Relaxed structures from a DFT study of Zn on Ga's site next to a vacancy of Ga in InGaZnO4 (P2/m)

They can include metastable forms and reference structures, such as a clean host or a free molecule. Learned potentials proposed many of the starting structures, and made any amorphous part.

A periodic cell (Ga22In24O96Zn25, net moment 2 μB), relaxed in HSE06:
167
Lattice="-6.6269 -7.6318 8.5523 -6.6422 7.5823 -8.6074 -3.3892 -9.5682 -8.6349" pbc="T T T"
O -9.993 -2.032 -15.174
Ga -8.366 -2.979 -14.729
O -13.293 -5.774 -12.87
O -6.697 -5.782 -12.766
O -8.459 -2.937 -12.791
O -8.316 2.767 -12.801
O -10.002 -5.779 -12.687
O -11.619 -2.892 -12.707
O -10.027 -0.084 -12.644
In -11.678 -4.84 -11.709
In -8.37 -4.832 -11.674
In -8.331 0.903 -11.672
In -10.012 -1.991 -11.551
O -11.699 -6.748 -10.695
O -6.728 -3.854 -10.698
O -8.306 -1.022 -10.686
O -8.362 -6.723 -10.563
O -10.03 -3.906 -10.537
Zn -11.722 -6.734 -8.725
Zn -5.266 -6.544 -8.654
Zn -6.718 -3.797 -8.712
Zn -8.332 -0.993 -8.695
Ga -5.057 -0.965 -8.651
Ga -8.409 -6.722 -8.632
Ga -10.029 -3.881 -8.592
Ga -11.663 -1.026 -8.586
Ga -6.685 1.85 -8.644
Zn -6.615 7.291 -8.622
O -10.041 -1.992 -8.467
O -6.818 -7.728 -8.436
O -8.401 -4.844 -8.433
O -6.718 3.719 -8.432
O -9.975 -7.65 -8.303
O -11.634 -4.797 -8.276
O -4.978 -4.658 -8.299
O -6.631 -1.891 -8.288
O -8.275 0.939 -8.329
O -13.127 -7.902 -8.152
O -5.035 -6.651 -6.565
O -6.729 -9.613 -6.483
O -8.376 -6.719 -6.459
O -10.007 -3.852 -6.475
O -11.64 -1.01 -6.472
O -8.333 4.661 -6.473
O -9.938 -9.556 -6.365
O -5.084 -0.96 -6.416
O -6.707 1.837 -6.44
O -9.905 1.884 -6.352
O -13.372 -9.779 -6.274
O -11.502 -6.642 -6.253
O -6.65 -3.792 -6.334
O -8.267 -0.946 -6.337
O -4.929 4.71 -6.303
Ga -8.337 -10.543 -6.166
Zn -13.06 -7.857 -6.189
Ga -9.948 -7.669 -6.169
O -13.153 -3.753 -6.217
O -3.533 -3.765 -6.245
Zn -11.625 -10.619 -6.097
Zn -5.063 -10.597 -6.069
Zn -6.729 -7.671 -6.074
Ga -11.598 -4.78 -6.148
Zn -8.333 -4.792 -6.052
Ga -5.053 -4.77 -6.125
Ga -6.653 -1.913 -6.132
Ga -8.297 0.926 -6.118
Zn -9.959 -1.936 -6.031
Zn -3.385 -1.837 -6.032
Zn -5.007 0.949 -6.016
Zn -6.648 3.751 -6.032
Zn -3.811 -7.917 -5.821
O -8.333 -10.538 -4.228
O -9.962 -7.698 -4.219
O -13.337 -7.643 -4.247
O -5.066 -4.874 -4.189
O -11.608 -4.798 -4.197
O -13.287 -1.896 -4.18
O -6.663 -1.938 -4.186
O -8.313 0.92 -4.181
O -10.05 -13.358 -4.125
O -11.612 -10.538 -4.106
O -6.617 -7.65 -4.098
O -8.309 -4.799 -4.073
O -9.944 -1.946 -4.059
O -11.603 0.857 -4.086
O -3.305 -1.867 -4.038
O -4.963 0.955 -4.03
In -13.331 -9.592 -3.237
In -11.646 -6.725 -3.175
In -13.293 -3.865 -3.182
In -3.355 -3.838 -3.178
In -8.341 -12.458 -3.111
In -11.662 -12.437 -3.088
In -9.987 -9.579 -3.102
In -6.679 -9.575 -3.104
In -8.325 -6.721 -3.092
In -9.972 -3.861 -3.052
In -6.671 -3.849 -3.074
In -8.303 -0.988 -3.071
In -4.996 -0.973 -3.056
In -9.974 1.886 -3.067
In -5.03 -6.696 -2.954
In -11.614 -0.997 -3.048
In -1.662 -0.946 -3.004
In -6.648 1.876 -3.046
In -3.308 1.894 -3.019
O -8.332 -14.318 -2.146
O -6.692 -11.476 -2.105
O -8.339 -8.636 -2.093
O -10.009 -5.801 -2.105
O -3.342 -5.701 -2.08
O -11.669 -2.921 -2.088
O -5.009 -2.915 -2.101
O -6.667 -0.043 -2.05
O -11.669 -14.36 -2.017
O -9.979 -11.466 -1.986
O -11.688 -8.609 -2.047
O -13.303 -5.775 -2.048
O -1.677 -2.918 -1.991
O -9.936 -0.035 -1.95
O -5.046 -8.622 -1.921
O -6.692 -5.755 -1.938
O -8.307 -2.902 -1.947
O -3.327 -0.007 -1.925
Zn -6.697 -11.47 -0.133
Ga -9.987 -11.405 -0.073
Zn -8.318 -8.621 -0.101
Zn -9.97 -5.794 -0.126
Zn -3.341 -5.737 -0.09
Zn -11.596 -2.97 -0.109
Zn -4.997 -2.893 -0.114
Zn -6.652 -0.02 -0.061
Ga -6.678 -5.768 0.009
Ga -8.311 -2.939 -0.003
Ga -1.705 -2.939 -0.048
Ga -9.897 -0.064 -0.041
Ga -3.356 -0.042 0.003
O -11.708 -6.732 0.128
O -5.053 -6.721 0.149
O -9.296 -14.872 0.165
O -10.081 -9.529 0.156
O -6.693 -3.89 0.186
O -8.324 -1.073 0.224
O -1.771 -1.066 0.153
O -6.615 -9.514 0.33
O -8.273 -6.687 0.303
O -9.905 -3.871 0.279
O -3.303 -3.812 0.304
O -11.464 -1.03 0.3
O -4.945 -0.964 0.306
O -8.401 -12.119 0.451
O -8.855 -14.615 1.245
O -6.677 -5.783 2.146
O -8.336 -2.971 2.141
O -8.249 -8.552 2.284
O -9.898 -5.736 2.282
O -4.913 -2.849 2.266
Zn -8.338 -12.083 2.415
Ga -6.609 -9.478 2.462
Ga -8.281 -6.682 2.486
Ga -9.934 -3.864 2.473
Zn -6.62 -3.846 2.544
Ga -3.298 -3.817 2.455
Zn -4.966 -6.673 2.562
O -8.263 -6.662 4.443
In -6.582 -5.698 5.552
O -6.647 -7.609 6.63

A periodic cell (Ga22In24O96Zn25, charge -1, net moment 1 μB), relaxed in HSE06:
167
Lattice="-6.6269 -7.6318 8.5523 -6.6422 7.5823 -8.6074 -3.3892 -9.5682 -8.6349" pbc="T T T"
O -10.002 -2.108 -15.069
Ga -8.374 -2.985 -14.72
O -13.282 -5.769 -12.883
O -6.708 -5.779 -12.783
O -8.44 -2.952 -12.769
O -8.311 2.756 -12.81
O -9.999 -5.775 -12.686
O -11.635 -2.903 -12.677
O -10.023 -0.083 -12.648
In -11.678 -4.842 -11.701
In -8.364 -4.834 -11.66
In -8.336 0.901 -11.673
In -10.011 -1.99 -11.573
O -11.695 -6.751 -10.697
O -6.716 -3.856 -10.693
O -8.306 -1.024 -10.686
O -8.36 -6.726 -10.561
O -10.024 -3.902 -10.532
Zn -11.713 -6.739 -8.724
Zn -6.691 -3.821 -8.706
Zn -8.326 -0.996 -8.699
Ga -5.061 -0.969 -8.655
Ga -6.685 1.86 -8.651
Ga -6.723 -9.594 -8.63
Ga -8.367 -6.73 -8.624
Zn -5.105 -6.598 -8.639
Ga -10.014 -3.886 -8.592
Ga -11.654 -1.021 -8.587
O -10.034 -1.994 -8.452
O -6.766 -7.715 -8.444
O -8.388 -4.849 -8.43
O -6.718 3.726 -8.44
O -9.953 -7.645 -8.306
O -11.62 -4.8 -8.281
O -4.959 -4.676 -8.288
O -6.629 -1.901 -8.291
O -8.273 0.94 -8.334
O -13.133 -7.889 -8.161
O -6.729 -9.611 -6.472
O -8.369 -6.729 -6.455
O -5.076 -6.639 -6.464
O -10 -3.861 -6.471
O -11.642 -1.014 -6.474
O -8.33 4.673 -6.48
O -9.939 -9.557 -6.367
O -5.085 -0.96 -6.414
O -6.708 1.845 -6.444
O -9.902 1.89 -6.363
O -13.382 -9.776 -6.265
O -11.51 -6.65 -6.256
O -6.648 -3.79 -6.329
O -8.263 -0.943 -6.339
O -4.929 4.709 -6.314
Ga -8.333 -10.537 -6.168
Zn -13.119 -7.84 -6.212
Ga -9.95 -7.668 -6.175
Ga -11.596 -4.788 -6.155
O -13.155 -3.772 -6.232
O -3.535 -3.777 -6.186
Zn -11.636 -10.607 -6.108
Zn -6.708 -7.671 -6.05
Ga -5.055 -4.784 -6.113
Ga -6.651 -1.915 -6.13
Ga -8.296 0.93 -6.125
Zn -5.062 -10.587 -6.045
Zn -8.323 -4.802 -6.048
Zn -9.958 -1.94 -6.039
Zn -3.386 -1.852 -6.038
Zn -5.009 0.95 -6.021
Zn -6.65 3.763 -6.034
Zn -3.665 -7.866 -5.882
O -13.344 -7.643 -4.254
O -8.335 -10.539 -4.228
O -9.964 -7.698 -4.22
O -5.079 -4.859 -4.161
O -11.606 -4.802 -4.202
O -13.29 -1.911 -4.201
O -6.664 -1.934 -4.183
O -8.31 0.925 -4.188
O -10.046 -13.36 -4.139
O -11.613 -10.539 -4.114
O -6.641 -7.659 -4.065
O -8.31 -4.801 -4.066
O -9.944 -1.946 -4.065
O -11.599 0.859 -4.101
O -3.304 -1.856 -4.04
O -4.966 0.96 -4.037
In -13.332 -9.596 -3.241
In -11.651 -6.728 -3.186
In -13.297 -3.866 -3.193
In -3.355 -3.834 -3.196
In -8.34 -12.463 -3.119
In -11.665 -12.444 -3.104
In -9.99 -9.583 -3.11
In -6.685 -9.577 -3.081
In -8.33 -6.723 -3.075
In -9.975 -3.86 -3.054
In -6.672 -3.846 -3.06
In -11.622 -0.996 -3.057
In -8.306 -0.983 -3.075
In -4.993 -0.967 -3.054
In -9.976 1.889 -3.076
In -5.029 -6.698 -2.975
In -1.658 -0.944 -3.003
In -6.645 1.88 -3.047
In -3.305 1.897 -3.023
O -8.321 -14.314 -2.162
O -11.69 -14.349 -2.061
O -6.697 -11.483 -2.1
O -11.691 -8.609 -2.051
O -8.355 -8.645 -2.078
O -13.303 -5.776 -2.053
O -10.017 -5.802 -2.104
O -3.344 -5.696 -2.084
O -11.669 -2.924 -2.1
O -5.006 -2.904 -2.097
O -6.669 -0.04 -2.052
O -9.983 -11.469 -2.002
O -1.678 -2.918 -1.999
O -9.935 -0.032 -1.96
O -5.035 -8.616 -1.917
O -6.691 -5.756 -1.93
O -8.31 -2.895 -1.948
O -3.332 -0.003 -1.931
Zn -6.685 -11.473 -0.131
Ga -9.987 -11.422 -0.097
Zn -8.326 -8.631 -0.085
Zn -9.975 -5.786 -0.122
Zn -3.335 -5.72 -0.098
Zn -11.61 -2.931 -0.116
Zn -4.988 -2.88 -0.113
Zn -6.649 -0.015 -0.062
Ga -6.677 -5.765 0.011
Ga -8.315 -2.927 -0.002
Ga -1.688 -2.898 -0.05
Zn -13.223 -0.149 -0.033
Ga -9.917 -0.048 -0.048
O -9.851 -15.203 0.138
O -11.713 -6.734 0.125
O -1.741 -1.026 0.136
O -10.094 -9.542 0.16
O -5.046 -6.714 0.158
O -6.693 -3.881 0.181
O -8.333 -1.059 0.221
O -6.606 -9.511 0.323
O -8.277 -6.687 0.293
O -9.914 -3.857 0.266
O -3.288 -3.793 0.297
O -11.48 -1.003 0.289
O -4.933 -0.948 0.304
O -8.395 -12.074 0.444
O -9.165 -14.729 1.147
O -6.682 -5.781 2.131
O -8.34 -2.966 2.132
O -8.25 -8.558 2.261
O -9.901 -5.735 2.263
O -4.912 -2.845 2.256
Zn -8.352 -12.14 2.387
Ga -6.612 -9.495 2.45
Ga -3.291 -3.809 2.444
Ga -8.283 -6.685 2.482
Ga -9.939 -3.861 2.463
Zn -6.621 -3.844 2.537
Zn -4.967 -6.672 2.552
O -8.269 -6.666 4.424
In -6.58 -5.698 5.574
O -6.647 -7.629 6.587

A periodic cell (Ga22In24O96Zn25, charge -2), relaxed in HSE06:
167
Lattice="-6.6269 -7.6318 8.5523 -6.6422 7.5823 -8.6074 -3.3892 -9.5682 -8.6349" pbc="T T T"
O -9.994 -2.098 -15.051
Ga -8.378 -2.982 -14.721
O -13.276 -5.769 -12.914
O -6.696 -5.8 -12.764
O -8.472 -2.979 -12.762
O -8.329 2.73 -12.813
O -9.986 -5.781 -12.694
O -11.648 -2.908 -12.683
O -10.076 -0.104 -12.593
In -11.678 -4.844 -11.723
In -8.365 0.89 -11.673
In -8.363 -4.839 -11.648
In -10.03 -1.998 -11.566
O -11.687 -6.754 -10.731
O -6.714 -3.846 -10.706
O -8.306 -1.043 -10.692
O -8.346 -6.729 -10.55
O -10.032 -3.912 -10.531
Zn -11.688 -6.741 -8.752
Zn -6.678 -3.84 -8.72
Zn -8.327 -1.008 -8.715
Ga -5.077 -0.97 -8.703
Ga -6.688 1.863 -8.662
Ga -6.696 -9.578 -8.608
Zn -16.514 -9.497 -8.599
Ga -8.322 -6.736 -8.605
Ga -10.021 -3.898 -8.593
Ga -11.676 -1.036 -8.579
Zn -4.849 -6.653 -8.531
O -6.713 -7.703 -8.431
O -8.384 -4.848 -8.432
O -10.043 -1.999 -8.447
O -6.713 3.728 -8.435
O -13.05 -7.956 -8.263
O -9.932 -7.642 -8.326
O -11.636 -4.803 -8.312
O -4.945 -4.673 -8.287
O -6.628 -1.906 -8.291
O -8.275 0.934 -8.334
O -15.489 -7.045 -6.965
O -6.736 -9.613 -6.467
O -8.401 -6.737 -6.458
O -10.031 -3.887 -6.487
O -11.679 -1.048 -6.477
O -8.322 4.683 -6.485
O -9.958 -9.557 -6.392
O -5.108 -6.621 -6.42
O -5.08 -0.971 -6.389
O -6.703 1.84 -6.448
O -9.911 1.886 -6.38
Zn -13.4 -7.763 -6.348
O -11.595 -6.668 -6.294
O -13.222 -3.83 -6.252
O -6.662 -3.792 -6.332
O -8.272 -0.953 -6.345
O -4.918 4.706 -6.312
Ga -8.347 -10.533 -6.192
O -13.413 -9.734 -6.175
Ga -10.014 -7.662 -6.212
Ga -11.642 -4.81 -6.179
Ga -8.298 0.925 -6.151
Zn -11.675 -10.581 -6.14
Zn -5.047 -10.565 -6.061
Zn -6.721 -7.666 -6.059
Zn -8.339 -4.808 -6.056
Ga -5.068 -4.778 -6.103
O -3.526 -3.811 -6.118
Zn -9.976 -1.959 -6.064
Ga -6.651 -1.918 -6.143
Zn -3.384 -1.888 -6.033
Zn -5.008 0.936 -6.01
Zn -6.644 3.762 -6.044
Zn -3.619 -7.802 -5.87
O -8.348 -10.54 -4.252
O -9.995 -7.693 -4.253
O -13.393 -7.622 -4.283
O -10.057 -13.369 -4.15
O -11.624 -4.803 -4.222
O -6.664 -1.943 -4.19
O -8.302 0.919 -4.213
O -11.619 -10.561 -4.139
O -6.669 -7.662 -4.065
O -5.109 -4.861 -4.144
O -8.323 -4.805 -4.073
O -9.953 -1.967 -4.092
O -11.604 0.845 -4.124
O -3.295 -1.846 -4.026
O -4.947 0.964 -4.023
In -13.353 -9.594 -3.333
In -8.341 -12.462 -3.151
In -10.012 -9.58 -3.155
In -11.692 -6.736 -3.237
In -13.324 -3.881 -3.217
In -3.361 -3.841 -3.236
In -11.666 -12.454 -3.09
In -6.701 -9.581 -3.095
In -8.357 -6.731 -3.091
In -9.995 -3.871 -3.066
In -6.683 -3.852 -3.053
In -11.636 -1.008 -3.08
In -8.304 -0.998 -3.12
In -4.988 -0.969 -3.055
In -9.966 1.883 -3.112
In -6.633 1.875 -3.054
In -5.053 -6.705 -2.965
In -1.649 -0.942 -2.957
In -3.28 1.898 -2.967
O -8.295 -14.309 -2.207
O -6.705 -11.489 -2.125
O -8.385 -8.654 -2.095
O -11.713 -8.612 -2.089
O -13.316 -5.777 -2.055
O -10.047 -5.817 -2.126
O -3.366 -5.686 -2.074
O -11.685 -2.93 -2.115
O -5.01 -2.905 -2.099
O -6.679 -0.048 -2.063
O -11.635 -14.357 -2
O -9.993 -11.459 -2.044
O -8.323 -2.904 -1.959
O -1.677 -2.915 -1.993
O -9.933 -0.063 -2.025
O -5.069 -8.632 -1.901
O -6.716 -5.766 -1.925
O -3.331 -0.005 -1.915
Zn -6.704 -11.483 -0.151
Ga -10.008 -11.405 -0.153
Zn -8.347 -8.638 -0.098
Zn -9.989 -5.795 -0.142
Zn -3.34 -5.711 -0.099
Zn -11.617 -2.917 -0.128
Zn -4.984 -2.876 -0.121
Ga -9.898 -0.081 -0.135
Zn -6.649 -0.015 -0.07
Ga -6.694 -5.777 0.013
Ga -8.325 -2.948 -0.01
Ga -1.669 -2.858 -0.043
O -10.119 -9.538 0.146
O -11.723 -6.746 0.119
O -1.699 -0.985 0.141
O -5.056 -6.722 0.172
O -9.927 -3.87 0.244
O -6.695 -3.89 0.175
O -8.33 -1.084 0.212
O -6.633 -9.524 0.319
O -8.295 -6.697 0.281
O -3.274 -3.776 0.3
O -11.452 -0.997 0.29
O -4.923 -0.941 0.299
O -9.548 -15.033 0.388
O -8.427 -12.044 0.375
O -6.703 -5.789 2.129
O -8.356 -2.966 2.123
O -4.923 -2.847 2.242
Zn -8.429 -12.399 2.294
O -8.269 -8.565 2.256
O -9.903 -5.74 2.266
Ga -6.656 -9.55 2.436
Ga -3.289 -3.803 2.416
Ga -8.295 -6.7 2.502
Zn -4.982 -6.692 2.53
Ga -9.94 -3.871 2.48
Zn -6.635 -3.843 2.529
O -6.666 -9.501 4.402
O -8.265 -6.672 4.445
In -6.565 -5.698 5.577
O -6.62 -7.604 6.628

A periodic cell (Ga22In24O96Zn25, charge -3, net moment 1 μB), relaxed in HSE06:
167
Lattice="-6.6269 -7.6318 8.5523 -6.6422 7.5823 -8.6074 -3.3892 -9.5682 -8.6349" pbc="T T T"
O -9.991 -2.094 -15.045
Ga -8.374 -2.978 -14.716
O -13.275 -5.766 -12.906
O -6.69 -5.796 -12.758
O -8.469 -2.975 -12.758
O -8.331 2.733 -12.813
O -9.983 -5.779 -12.691
O -11.643 -2.905 -12.678
O -10.072 -0.102 -12.586
In -11.675 -4.842 -11.719
In -8.361 0.893 -11.668
In -8.359 -4.838 -11.645
In -10.027 -1.996 -11.558
O -11.684 -6.751 -10.724
O -6.714 -3.843 -10.7
O -8.302 -1.041 -10.685
O -8.344 -6.727 -10.544
O -10.03 -3.911 -10.526
Zn -11.685 -6.74 -8.746
Zn -6.678 -3.839 -8.715
Zn -8.325 -1.005 -8.708
Ga -5.073 -0.968 -8.692
Ga -6.684 1.866 -8.655
Ga -6.694 -9.576 -8.602
Zn -16.513 -9.493 -8.593
Ga -8.321 -6.735 -8.601
Ga -10.017 -3.896 -8.588
Ga -11.673 -1.034 -8.573
Zn -4.847 -6.656 -8.527
O -6.711 -7.701 -8.424
O -8.383 -4.848 -8.426
O -10.041 -1.999 -8.444
O -6.71 3.733 -8.423
O -13.052 -7.95 -8.257
O -9.931 -7.641 -8.32
O -11.632 -4.802 -8.307
O -4.949 -4.679 -8.292
O -6.626 -1.907 -8.285
O -8.271 0.936 -8.325
O -15.488 -7.044 -6.958
O -6.734 -9.609 -6.459
O -8.399 -6.735 -6.453
O -10.028 -3.885 -6.483
O -11.675 -1.047 -6.474
O -8.32 4.687 -6.476
O -9.956 -9.554 -6.385
O -5.103 -6.62 -6.417
O -5.076 -0.97 -6.39
O -6.699 1.842 -6.442
O -9.908 1.889 -6.374
Zn -13.398 -7.758 -6.341
O -11.591 -6.668 -6.291
O -6.658 -3.793 -6.329
O -8.269 -0.953 -6.341
O -4.915 4.71 -6.304
Ga -8.345 -10.529 -6.183
O -13.408 -9.73 -6.172
Ga -10.011 -7.66 -6.204
Ga -11.639 -4.809 -6.173
O -13.22 -3.831 -6.249
O -3.522 -3.808 -6.161
Zn -11.671 -10.578 -6.13
Zn -5.045 -10.561 -6.056
Zn -6.718 -7.664 -6.054
Zn -8.336 -4.806 -6.051
Ga -5.064 -4.778 -6.099
Zn -9.973 -1.957 -6.058
Ga -6.648 -1.918 -6.14
Ga -8.295 0.926 -6.147
Zn -3.379 -1.887 -6.026
Zn -5.003 0.937 -6.007
Zn -6.64 3.764 -6.041
Zn -3.617 -7.801 -5.862
O -13.389 -7.619 -4.279
O -8.346 -10.537 -4.243
O -9.991 -7.693 -4.246
O -11.619 -4.801 -4.218
O -6.659 -1.94 -4.187
O -8.299 0.922 -4.208
O -10.054 -13.365 -4.142
O -11.614 -10.56 -4.131
O -6.664 -7.658 -4.06
O -5.095 -4.854 -4.143
O -8.318 -4.802 -4.069
O -9.951 -1.964 -4.086
O -11.601 0.849 -4.119
O -3.291 -1.85 -4.024
O -4.943 0.965 -4.02
In -13.349 -9.591 -3.325
In -11.688 -6.734 -3.228
In -13.322 -3.879 -3.215
In -3.354 -3.838 -3.211
In -11.662 -12.452 -3.077
In -8.34 -12.459 -3.137
In -10.009 -9.578 -3.14
In -6.697 -9.578 -3.09
In -8.354 -6.728 -3.085
In -9.991 -3.869 -3.059
In -6.678 -3.849 -3.05
In -11.634 -1.006 -3.073
In -8.301 -0.996 -3.114
In -4.984 -0.968 -3.051
In -9.963 1.885 -3.106
In -6.63 1.877 -3.05
In -5.049 -6.701 -2.959
In -1.645 -0.94 -2.953
In -3.277 1.899 -2.964
O -8.292 -14.308 -2.198
O -6.7 -11.485 -2.119
O -8.379 -8.65 -2.088
O -11.711 -8.61 -2.08
O -10.044 -5.814 -2.118
O -3.363 -5.687 -2.063
O -11.683 -2.929 -2.108
O -5.009 -2.901 -2.089
O -6.676 -0.045 -2.057
O -11.632 -14.358 -1.994
O -9.991 -11.457 -2.029
O -13.314 -5.773 -2.048
O -8.32 -2.9 -1.952
O -1.674 -2.911 -1.983
O -9.931 -0.059 -2.017
O -5.067 -8.63 -1.895
O -6.711 -5.761 -1.921
O -3.329 -0.005 -1.909
Zn -6.699 -11.481 -0.145
Ga -10.005 -11.407 -0.13
Zn -8.343 -8.634 -0.091
Zn -9.986 -5.791 -0.135
Zn -3.338 -5.709 -0.088
Zn -11.615 -2.913 -0.123
Zn -4.983 -2.873 -0.111
Ga -9.896 -0.076 -0.127
Zn -6.646 -0.014 -0.065
Ga -6.69 -5.772 0.019
Ga -8.321 -2.943 -0.004
Ga -1.666 -2.854 -0.033
O -10.113 -9.537 0.148
O -11.719 -6.743 0.126
O -5.054 -6.72 0.179
O -6.693 -3.885 0.184
O -8.328 -1.078 0.22
O -1.696 -0.979 0.153
O -6.63 -9.524 0.324
O -8.291 -6.693 0.287
O -9.924 -3.865 0.253
O -3.272 -3.772 0.309
O -11.45 -0.993 0.299
O -4.92 -0.937 0.308
O -9.541 -15.03 0.392
O -8.418 -12.059 0.371
O -6.699 -5.785 2.136
O -8.352 -2.962 2.13
O -4.921 -2.843 2.249
Zn -8.423 -12.406 2.295
O -8.266 -8.564 2.258
O -9.9 -5.737 2.27
Ga -6.653 -9.549 2.441
Ga -3.288 -3.8 2.424
Ga -8.292 -6.698 2.506
Zn -4.979 -6.691 2.534
Ga -9.936 -3.868 2.485
Zn -6.632 -3.841 2.537
O -6.663 -9.499 4.405
O -8.261 -6.671 4.448
In -6.562 -5.696 5.582
O -6.617 -7.6 6.636

A periodic cell (Ga22In24O96Zn25, charge -2), relaxed in HSE06:
167
Lattice="-6.6269 -7.6318 8.5523 -6.6422 7.5823 -8.6074 -3.3892 -9.5682 -8.6349" pbc="T T T"
O -9.976 -1.946 -14.936
Ga -8.36 -2.913 -14.725
O -13.331 -5.808 -12.799
O -6.695 -5.757 -12.818
O -8.37 -2.92 -12.787
O -9.999 -0.069 -12.793
O -10.001 -5.795 -12.667
O -8.314 2.817 -12.655
O -11.647 -2.923 -12.649
In -11.661 -4.853 -11.673
In -8.343 -4.826 -11.672
In -8.333 0.902 -11.661
In -10.007 -1.965 -11.614
O -6.685 -3.854 -10.7
O -8.334 -1.011 -10.682
O -11.704 -6.754 -10.639
O -8.296 -6.744 -10.63
O -9.984 -3.893 -10.553
O -6.723 1.834 -10.481
Ga -8.321 -6.766 -8.67
Zn -5.037 -6.722 -8.72
Zn -6.655 -3.867 -8.702
Zn -8.327 -0.98 -8.684
Ga -13.373 -9.624 -8.636
Zn -11.637 -6.85 -8.576
O -11.547 -4.792 -8.559
Ga -9.87 -3.815 -8.574
O -10.031 -1.929 -8.611
Ga -5.039 -1 -8.601
Ga -6.695 1.847 -8.568
Ga -8.328 4.698 -8.58
O -13.454 -7.761 -8.529
O -9.866 -7.723 -8.54
O -8.307 -4.91 -8.548
O -6.716 -7.735 -8.427
O -6.723 3.73 -8.356
O -4.969 -4.798 -8.308
O -6.635 -1.93 -8.304
O -8.297 0.938 -8.262
O -9.853 -3.785 -6.696
O -11.584 -7.008 -6.586
O -13.437 -3.805 -6.563
O -11.595 -0.981 -6.563
O -13.393 -9.639 -6.485
O -6.729 -9.609 -6.452
O -15.03 -6.786 -6.495
O -8.405 -6.778 -6.499
O -9.902 -9.581 -6.381
O -3.414 -3.874 -6.44
O -5.067 -1.033 -6.432
O -6.708 1.836 -6.417
O -8.347 4.7 -6.404
O -4.973 -6.677 -6.317
O -6.615 -3.84 -6.348
O -8.259 -0.958 -6.32
O -9.906 1.898 -6.309
O -4.936 4.771 -6.297
Zn -11.657 -10.51 -6.117
Ga -8.313 -10.536 -6.132
Zn -13.289 -7.667 -6.088
Ga -9.992 -7.696 -6.119
Zn -6.698 -7.667 -6.065
Ga -3.361 -7.648 -6.122
Zn -8.397 -4.835 -6.078
Ga -5.012 -4.796 -6.137
Zn -10.009 -2 -6.062
Ga -6.67 -1.96 -6.148
Ga -8.306 0.91 -6.103
Zn -5.036 -10.518 -6.022
Zn -3.341 -1.927 -6.043
Zn -4.999 0.907 -6.045
Zn -6.644 3.766 -6.014
O -8.326 -10.524 -4.188
O -9.989 -7.68 -4.2
O -5.01 -4.795 -4.196
O -6.666 -1.964 -4.203
O -8.307 0.92 -4.158
O -9.985 -13.371 -4.123
O -11.62 -10.502 -4.127
O -13.297 -7.663 -4.112
O -6.674 -7.653 -4.081
O -11.69 -4.809 -4.054
O -8.321 -4.805 -4.099
O -13.298 -1.957 -4.11
O -9.969 -1.945 -4.085
O -3.312 -1.925 -4.053
O -11.589 0.913 -4.067
O -4.976 0.922 -4.061
In -11.66 -12.433 -3.147
In -8.345 -12.431 -3.096
In -13.306 -9.574 -3.137
In -9.996 -9.562 -3.074
In -11.657 -6.68 -3.123
In -8.335 -6.711 -3.069
In -5.017 -6.695 -3.088
In -13.273 -3.872 -3.062
In -10.035 -3.883 -3.12
In -6.682 -3.851 -3.099
In -3.341 -3.837 -3.058
In -11.637 -1.007 -3.056
In -8.324 -1.013 -3.092
In -4.992 -0.996 -3.08
In -3.308 1.879 -3.097
In -6.676 -9.557 -3.017
In -1.665 -0.975 -3.028
In -9.952 1.858 -3.018
In -6.633 1.861 -2.985
O -11.694 -14.352 -2.148
O -6.695 -11.512 -2.068
O -8.366 -8.622 -2.062
O -9.978 -5.795 -2.06
O -3.373 -5.748 -2.067
O -5.026 -2.912 -2.076
O -6.668 -0.101 -2.084
O -8.38 -14.329 -1.997
O -10.005 -11.481 -1.996
O -11.656 -8.603 -1.988
O -5.022 -8.56 -1.977
O -6.664 -5.729 -1.977
O -11.635 -2.878 -2.019
O -8.326 -2.913 -1.964
O -9.957 -0.066 -1.951
O -1.693 -2.89 -1.903
O -3.32 -0.025 -1.943
Zn -6.707 -11.445 -0.081
Zn -9.987 -5.75 -0.102
Zn -3.347 -5.734 -0.081
Zn -11.633 -2.903 -0.069
Zn -4.977 -2.895 -0.095
Zn -6.608 -0.071 -0.084
Ga -8.382 -14.351 -0.048
Ga -10.015 -11.489 -0.05
Zn -8.331 -8.594 -0.038
Ga -5.016 -8.584 0.02
Ga -6.67 -5.732 -0.036
Ga -8.324 -2.894 -0.032
Ga -3.319 -0.039 0
O -8.414 -12.469 0.122
O -10.069 -9.617 0.133
O -6.618 -9.524 0.135
O -5.07 -6.679 0.147
O -11.701 -6.752 0.194
O -6.705 -3.854 0.194
O -8.357 -1.017 0.19
O -1.716 -1.007 0.218
O -9.98 -15.263 0.267
O -8.265 -6.627 0.266
O -9.915 -3.813 0.317
O -3.282 -3.804 0.334
O -11.586 -0.966 0.308
O -4.897 -0.978 0.3
O -8.349 -8.509 2.168
O -6.688 -5.76 2.161
O -8.33 -2.893 2.153
O -9.916 -5.7 2.257
O -4.9 -2.842 2.3
Ga -8.302 -6.675 2.43
Ga -9.933 -3.817 2.434
Zn -8.358 -12.453 2.546
Zn -6.63 -9.464 2.513
Zn -4.977 -6.687 2.55
Zn -6.631 -3.824 2.526
Ga -3.296 -3.816 2.503
O -8.291 -6.697 4.382
In -6.631 -5.728 5.5
O -6.67 -7.61 6.541
Zn -6.638 -7.631 8.515
